Calculated properties

| formula | symmetry | method | remark | heat of formation [eV atom⁻¹] |
|---|---|---|---|---|
| CrTiSiN | R3m | GAM | doubtful: it includes the strain energy of another functional's geometry | -0.45 |
| LaY$_{5}$SbAs$_{5}$ | #1 | r²SCAN | - | -1.75 |
| Sr$_{2}$PtAl | #160 | HSE06 | doubtful: it includes the strain energy of another functional's geometry | -0.70 |
| YBiC3N6 | R3c | LDA | doubtful: it includes the strain energy of another functional's geometry | -0.46 |